With PET-OMAD-S (machine-learned potential), we obtain for NaInS$_{2}$ [R$\bar{3}$m] an elastic tensor component C$_{44}$ of 26.83 GPa, a Hill-averaged Poisson ratio of 0.246, a v$_{L}$ (polycrystal) of 4.638 km s⁻¹, a speed of sound (shear waves, polycrystal) of 2.694 km s⁻¹ and a Debye temperature from elastic wave velocities of 323.7 K.
Calculations on ZrSiC$_{2}$ [R3m] (uniaxially strained by +0.75% along [0001]) with DFT (PBEsol) yield an elastic tensor component C$_{44}$ of -20.07 GPa, a strain energy of 0.695 meV per atom and a longitudinal stress in uniaxial tension (+) or compression (−) of 2.346 GPa.
Calculations on body-centered cubic Na with DFT (PBEsol) yield an elastic tensor component C$_{44}$ of 6.32 GPa and a Hill-averaged Poisson ratio of 0.340. In experiments on it, the C44 is 4.19 GPa (single crystal, 299 K, low reliability) and the Poisson's ratio is 0.32 (polycrystal).
With MACE-MPA-0 (machine-learned potential), we obtain for TiCoCu$_{2}$ [P4mm] an elastic tensor component C$_{44}$ of 67.71 GPa and a Hill-averaged Poisson ratio of 0.386.